First-principles data

crystal, space group, case, method, remark, result
"substrate-free HfO₂ film with a thickness of 6 cation layers, cut parallel to the (100) plane of the polar Pca21 crystal", -, "polar axis c, 1×2 cell, bare, doped with 1 Ta for Hf and 1 N for O per 51 Å² cell, dopants in the middle layers", r²SCAN+rVV10, not checked against measurements; the doped film is only metastable, shortest distance from Ta to N 1.94 Å; mean change in the bond vectors far from the dopants 0.03 Å
hydrogen-decorated oxygen vacancy close to the a-Al₂O₃/bixbyite-In₂O₃(001) interface, -, distance from interface 2 into the amorphous Al₂O₃: 0.0 Å, r2SCAN, one site in one model; shallow levels aren't counted; the passivant doesn't stay bonded at the defect; includes a wider rearrangement of the stack; its depth differs with its charge, stable charge with the Fermi level at the VBM of bixbyite In2O3 3 e; stable charge with the Fermi level at the CBM of bixbyite In2O3 1 e
conversion of Ti(cyclo[CCHCHCHCH])* to Ti* and cyclo[CCHCHCHCH]* on TiN(100) with both N and Ti in the terminating layer, -, -, rev-vdW-DF2, this method puts whole depositions too far uphill, reaction energy (each species adsorbed separately) 2.36 eV
rhombohedral TiBaO₃, -, ruthenium interstitial defect, DD-RSH-CAM, a lower state may be missing; this method missed its lab check on levels, zero phonon line (hole capture at charge +2) 2.70 eV; relaxation energy (hole capture at charge +2) 1.19 eV; mean phonon energy (hole capture at charge +2) 62 meV; lower bound on the Huang Rhys factor (hole capture at charge +2) 19.2; classical barrier to nonradiative capture (hole capture at charge +2) 0.48 eV; emission peak if radiative (hole capture at charge +2) 1.51 eV
polar o-phase (Pca21) Hf₀.₅Zr₀.₅O₂ (111) layer between two grounded Ir (111) contacts, -, "6 cation planes thick, ordered alloy, fcc Ir strained to fit the film, abrupt single-domain model, polarization counted from cubic fluorite, with 1/2 O added and 1/2 H added for each outermost cation at its top interface, polarized toward the top interface", HSE06 band edges on the r²SCAN+rVV10 line-up, this method missed its lab check, electron barrier (interface that the polarization points away from) 2.66 eV; electron barrier (interface that the polarization points toward) 3.36 eV; hole barrier (interface that the polarization points away from) 3.09 eV; hole barrier (interface that the polarization points toward) 2.40 eV
fluorinated m-ZrO₂(-111) with 18.0 F/nm², -, "ligand transfer F* + BCl3 → Cl* + BFCl2, which hands Cl to a top Zr atom (originally bonded to 5 F and 3 O; already with 1 Cl in place of as many F), 1.33 nm^2 surface supercell", HSE06-D3(BJ)//r²SCAN+rVV10, "not checked against measurements; a surface atom is also pulled from its site; the starting surface has a lower form; the surface is metastable, as it has a lower form", "reaction energy (from the separated reactants to the adsorbed products, before desorption) -0.27 eV"
GaN (P63mc) with Sc on 6.25% of the Ga sites (2.7×10²¹ cm⁻³), -, "periodic array of neutral dopants, at the undoped r2SCAN lattice, no spin-orbit coupling", r2SCAN, not checked against measurements, number of free carriers per dopant in the host's bands 0.00
Ge-Ge bond oxidation of GeH₂(GeH₃)-GeH₃ (germanium cluster model) by H₂O₂ with HF in aqueous solution, -, "3 more explicit waters, c(etchant) = 1 mol/L, etchant preassembled, oxidation in one step", ωB97M-V/SMD//B3LYP-D4, "this method missed its lab check; probably too high, as this functional overestimates saddles with a long O-O bond", "Gibbs energy of the transition state relative to the separated reactants (2 Ge-O bonds form, Ge-Ge breaks, O-O breaks and 2 H transfers, 25 °C) 165.7 kJ/mol"
interstitial Re in amorphous Ta₅₀C₂₅N₂₅, -, "seeded in the largest open-volume sites and relaxed, site-averaged", RPBE on r²SCAN geometries, not checked against measurements; a learned potential made the glass; the glass settled further at some sites, solution energy (against bulk Re) 0.78 eV
"initially bare Rh(100), after adsorbing 10.5 Cl per nm²", -, 1.15 nm² cell, r²SCAN+rVV10, its electronic state is in doubt; r2SCAN+rVV10's magnetism here may be an artefact; this method missed its lab check on level shifts, work function 5.60 eV; change in work function from the unmodified surface 0.40 eV
non-crystalline In-Zn oxide of metal composition In:Zn = 1:2, -, "O atom (bonded to 1 In and 3 Zn; to 1 In and 4 Zn without the defect; 3.54 Å from the defect) at an O vacancy holding one H (charge +1; as H on metal; the missing O was bonded to 4 Zn; nearest metals Zn at 1.9 Å, Zn at 1.9 Å, Zn at 2.4 Å, Zn at 3.1 Å and Zn at 3.2 Å)", r2SCAN, "not checked against measurements; a learned potential made the glass; without the cell's charged background, about 0.2 eV higher per unit of positive charge; with the core hole its sign may differ", initial-state O 1s binding-energy shift (relative to its element's mean in the defect-free film) 0.07 eV; initial-state O 1s binding-energy shift (relative to the same atom without the defect) -0.07 eV
ZnTe, F-43m, "vacancy of Te, net spin 1 μB at charge +1 and 0 μB at charge 0", r2SCAN, "one charge is never the lowest (negative U); one vibration describes it poorly; such barriers missed their lab check, and real ones can be far lower", classical capture barrier from the configuration-coordinate curves (electron capture at charge +1) 0.07 eV
non-crystalline In-Zn oxide of metal composition In:Zn = 1:5, -, "Zn atom (bonded to 4 O at 1.94 to 2.05 Å) (the lower in coupling of 2 such), undefected host, quenched structure no. 3", r2SCAN, such values missed their lab check; a learned potential made the glass, quadrupole coupling C_Q of ⁶⁷Zn -15.9 MHz; field-gradient asymmetry η 0.26
pristine Al(111), -, "ordered monolayer of the sulfonic acid C12H26O3S (R-SO3H → RSO3* + ½ H2, R = dodecyl), molecular coverage 3.63 nm⁻², 1 per periodic cell", rev-vdW-DF2, this kind of calculation missed its lab check; such tilts were far too large, tilt of the tails from the surface normal 48 degrees
(0001)-oriented wurtzite AlN between short-circuited titanium-terminated TiN(111) electrodes, -, "8 cation planes thick, rock-salt TiN strained to fit the film, abrupt single-domain model, with 1/3 N added for each outermost cation at its top interface, polarized away from the top interface", LDA on r²SCAN+rVV10 geometries, not checked against measurements; sensitive to spin in the reference capacitor, shift of the top interface's electron barrier from the stoichiometric interface's 0.71 eV
Ge4Se3S, P-1, "interstitial W, an ordered alloy", HSE06, "a lower state may be missing; spin-orbit coupling matters here, and is left out; less sure for a partly filled d or f shell; this method missed its lab check", transition level above valence band (0/-2) 1.08 eV; transition level below conduction band (0/-2) 0.39 eV
gas-phase proton-transfer reaction Ti(OH)₂Cl₂ + H₂O → Ti(OH)₃Cl + HCl, -, -, ωB97M-V//ωB97X-D3(BJ), this method missed its lab check on activation energies, "activation enthalpy at 298 K (from separated reactants, singlet path) 25.2 kJ/mol"
the reaction MoNBr* + H* → MoN* + HBr* on Mo/N-terminated β-Mo2N(001), -, -, r²SCAN+rVV10//rev-vdW-DF2, this method puts whole depositions too far uphill, reaction energy (each species adsorbed separately) 2.86 eV
hydroxylated m-HfO₂(-111) with terminal and bridging OH coverages of 2.3 and 2.3 nm⁻², -, "surface O atom (bonded to 3 Hf, and to Al of the adsorbate; 1.4 Å below the adsorbate-free surface's top heavy atom) beside intact adsorbed AlHMe2, at a coverage of 0.76/nm²", r²SCAN ΔSCF on r²SCAN+rVV10 geometries, "its lab check passed, but had no case like this; a bond of the surface opens", "core-level O 1s binding energy (from the vacuum level of the adsorbate-free surface, calibrated to one measured line) 535.15 eV; core-level O 1s binding-energy shift (relative to the substrate's own line) -0.05 eV; initial-state part of the O 1s shift (relative to the substrate's own line) -0.26 eV; final-state (screening) part of the O 1s shift (relative to the substrate's own line) 0.21 eV"
Si₀.₅Ge₀.₅(100)-(2×1):H (one H per dimer atom), -, "etch step (*GeH)(*Si)2SiH + Cl2(g) → (*Si)2SiHCl + *GeHCl (Cl2 breaking the Si-Ge dimer bond), reacting Si initially bonded to H (1.49 Å), Si (2.35 Å), Si (2.36 Å) and Ge (2.46 Å), breaking the 2.46 Å bond, cell area 1.22 nm²", HSE06-D3(BJ)//r²SCAN+rVV10 with a ωB97M-V cluster correction, not checked against measurements; one random arrangement of the alloy, adsorption energy before reaction (negative if bound) -0.19 eV
Ga at the Σ5 (001) twist grain boundary in bcc Mo, -, "substituting on the most open Mo site, one solute atom per 0.99 nm²", r2SCAN, this method missed its lab check, segregation energy from a substitutional site in bulk Mo (negative if bound) -0.24 eV
"OH-terminated 4H-SiC(0001), one OH per outermost Si atom", -, "ordered monolayer of the silanetriol C7H10O3Si (O-H* + R-Si(OH)3 → O-Si(OH)2R* + H2O, R = benzyl), molecular coverage 4.07 nm⁻², 2 per periodic cell", BEEF-vdW on rev-vdW-DF2 geometries, not checked against measurements; on the hexagonally stacked one of this polytype's two terraces; the silanes aren't cross-linked, "reaction energy per molecule (from the uncoated surface and the gas, negative if favourable) -0.16 eV"
"(Zn, Sn) co-doped layered hexagonal AlN with 4.17% Zn and 4.17% Sn on the cation sites, layers held flat", -, "0 GPa, Al₄₄Zn₂Sn₂N₄₈ quasirandom supercell, single configuration", PBEsol, not checked against measurements, energy relative to the wurtzite phase 215.4 meV per formula unit
"initially bare Ru(10-10), then modified (added O: 6.5 per nm²)", -, "recoil ejection of O from the surface, kick along the outward normal to the O atom, which has 3 O-Ru bonds to the surface and is outermost, 0.92 nm² cell at 0 K", r2SCAN, this method missed its lab check on differences between elements' cohesive energies, frozen-atom removal energy (to take neutral O far away with every atom frozen) 5.50 eV
S-site-doped 2H-MoS₂ (P63/mmc) with an atomic ratio N/(S + N) of 1.56% (5.8×10²⁰ cm⁻³), -, "layered bulk crystal, periodic neutral dopants, pristine r2SCAN+rVV10 cell, no SOC", TASK on r²SCAN+rVV10 geometries, the same calculation in HSE06 missed its lab check, optical effective mass along c (undoped host with as many holes in rigid bands) 1.05 m_e; optical effective mass perpendicular to c (undoped host with as many holes in rigid bands) 0.727 m_e
"germanium (100) surface (2×1) whose dimers each carry one hydrogen atom and one OH group, with all the groups on the same side of the row", -, "surface O atom (bonded to H and Ge, and to Mg of the adsorbate; 0.1 Å below the adsorbate-free surface's top heavy atom) beside the adsorbed product of the step O-H* + MgCp2 → O-Mg(C5H5)* + CpH, at a coverage of 0.78/nm²", r²SCAN+rVV10, the product may have lower forms, bond length O-H 0.96 Å; bond length O-Ge 1.88 Å; bond length O-Mg (to the adsorbate) 2.04 Å
zinc-blende ZnSe, -, "selenium vacancy defect next to nitrogen at the selenium position, net charge +1 e", r2SCAN, "such values missed their lab check, which had only other elements", initial-state Zn 2p binding-energy shift from the perfect crystal (one atom 4.9 Å from the defect's centre) 0.90 eV; initial-state Se 3d binding-energy shift from the perfect crystal (mean over 4 atoms 5.2 Å from the defect's centre) 0.08 eV; initial-state Se 3d binding-energy shift from the perfect crystal (mean over 2 atoms 5.3 Å from the defect's centre) 0.51 eV; initial-state Se 3d binding-energy shift from the perfect crystal (mean over 2 atoms 5.4 Å from the defect's centre) 0.51 eV; initial-state Se 3d binding-energy shift from the perfect crystal (one atom 5.9 Å from the defect's centre) 0.06 eV; initial-state Se 3d binding-energy shift from the perfect crystal (one atom 6.1 Å from the defect's centre) 0.52 eV
"(In, Y) co-doped layered hexagonal AlN with 12.5% In and 12.5% Y on the cation sites, layers held flat", -, "0 GPa, Al₃₆In₆Y₆N₄₈ quasirandom supercell, single configuration", r²SCAN+rVV10, -, mean Bader charge of Al 2.51 e; mean Bader charge of Y 1.97 e; mean Bader charge of In 1.61 e; mean Bader charge of N -2.33 e
"amorphous mixed oxide of indium, gallium and zinc in the atomic proportions 3:2:1", -, "In atom (bonded to 5 O; to 6 O without the defect; 3.97 Å from the defect) at an O vacancy holding one H (charge +1; as H on metal; the missing O was bonded to 1 In, 1 Ga and 2 Zn; nearest metals In at 2.0 Å, Zn at 2.1 Å, Zn at 2.3 Å, Ga at 2.5 Å and In at 3.6 Å)", LAK on r²SCAN geometries, "such values missed their lab check, which had only other elements; a learned potential made the glass; includes a lasting rearrangement of the glass; the sign means little, as η is near 1", quadrupole coupling C_Q of ¹¹⁵In 97 MHz
InAlP2, P-4m2, B on P's site, DD-RSH-CAM, -, zero phonon line (electron capture at charge -1) 1.24 eV; relaxation energy (electron capture at charge -1) 0.29 eV; mean phonon energy (electron capture at charge -1) 37 meV; lower bound on the Huang Rhys factor (electron capture at charge -1) 7.9; classical barrier to nonradiative capture (electron capture at charge -1) 0.78 eV; emission peak if radiative (electron capture at charge -1) 0.95 eV
a bilayer of GaSe-type GaInTe2 (Te-Ga-In-Te from the bottom) in AbbA BaaB stacking, -, "sites lettered from the bottom, anions in capitals", HSE06-D3(BJ) on r²SCAN+rVV10 geometries, not checked against measurements, electrostatic potential step (vacuum above minus below) -226.1 mV
β-Si3N4(0001) with 6.0 NH2 and 6.0 NH per nm², -, "reaction N-H* + CoCp(CO)2 → N-Co(CO)2* + CpH (first ligand exchange), 1.50 nm² cell", HSE06-D3(BJ)//r²SCAN+rVV10, "r2SCAN+rVV10 missed its lab check on barriers; the path ends above the lowest product, and the step's own rise may be far lower", "overall barrier (largest rise from any state to a later one, desorption included) 2.33 eV"